## MgSnSe<sub>2</sub> (#99)
LDA results
formation enthalpy: -0.56 eV atom⁻¹

## GeO<sub>2</sub> (#15)
SevenNet-0 (machine-learned potential) results
formation enthalpy: -1.64 eV atom⁻¹
measured: GeO2 (phase not stated): formation enthalpy -580 kJ/mol (298 K)

## PbSiCSn (#160)
LDA results
remark: doubtful: it includes the strain energy of another functional's geometry
formation enthalpy: 0.19 eV atom⁻¹

## thenardite (Na<sub>2</sub>SO<sub>4</sub>)
SevenNet-l3i5 (machine-learned potential) results
formation enthalpy: -1.82 eV atom⁻¹
measured: formation enthalpy -1387.1 kJ/mol (orthorhombic, 298 K)

## Mg2AsI (R3m)
PET-MAD-S 1.6 (machine-learned potential) results
formation enthalpy: -0.82 eV atom⁻¹

## CdFeSe<sub>2</sub> (#8)
PBEsol results
formation enthalpy: -0.21 eV atom⁻¹

## PbGe<sub>2</sub>SiO<sub>8</sub> (#156)
LDA results
remark: doubtful: it includes the strain energy of another functional's geometry
formation enthalpy: -1.68 eV atom⁻¹

## ordered AlTe<sub>0.5</sub>Se<sub>0.5</sub> (#187)
rSCAN results
remark: doubtful: it includes the strain energy of another functional's geometry
formation enthalpy: -0.63 eV atom⁻¹

## KLaTi2O6 (Amm2)
WC results
formation enthalpy: -3.29 eV atom⁻¹

## ordered ZnS<sub>0.5</sub>Te<sub>0.5</sub> (#156)
r2SCAN results
formation enthalpy: -0.69 eV atom⁻¹

## Sc<sub>3</sub>Al<sub>2</sub>GaN<sub>6</sub> (#12)
PBE results
remark: doubtful: it includes the strain energy of another functional's geometry
formation enthalpy: -1.21 eV atom⁻¹

## ordered Mg<sub>0.5</sub>Hg<sub>0.5</sub>Se (#160)
PBEsol results
formation enthalpy: -0.69 eV atom⁻¹

## Cs<sub>2</sub>PbCdBr<sub>6</sub> (#123)
r²SCAN+D3(BJ) results
remark: doubtful: it includes the strain energy of another functional's geometry
formation enthalpy: -1.64 eV atom⁻¹

## ScTaO4 (Cmmm)
PBE results
formation enthalpy: -3.16 eV atom⁻¹

## Hg<sub>2</sub>CrO<sub>4</sub> (#139)
WC results
remark: doubtful: it includes the strain energy of another functional's geometry
formation enthalpy: -1.01 eV atom⁻¹

## Re4S2SeTe5 (P3m1)
LDA results
formation enthalpy: 0.09 eV atom⁻¹

## MgCd<sub>2</sub>HgS<sub>4</sub> (#8)
PBEsol results
formation enthalpy: -0.70 eV atom⁻¹

## ordered In<sub>0.5</sub>Ga<sub>0.5</sub>As (#8), Cm chemical order, 44% hetero-pairs
PW91 results
remark: doubtful: it includes the strain energy of another functional's geometry
formation enthalpy: -0.27 eV atom⁻¹

## AuCd<sub>4</sub> (#68)
PET-MAD-S 1.6 (machine-learned potential) results
formation enthalpy: -0.05 eV atom⁻¹

## Ru<sub>3</sub>NiRh<sub>2</sub>Al<sub>6</sub> (#65)
r2SCAN results
formation enthalpy: -0.90 eV atom⁻¹

## PdNiSi (#216)
r2SCAN results
formation enthalpy: -0.14 eV atom⁻¹

## Ge5C3 (P-43m)
SCAN results
formation enthalpy: 0.62 eV atom⁻¹

## ScGaAl2Sb4 (Cm)
r2SCAN results
formation enthalpy: -0.30 eV atom⁻¹

## Pb<sub>2</sub>ZrTaO<sub>6</sub> (#123)
r2SCAN results
formation enthalpy: -2.48 eV atom⁻¹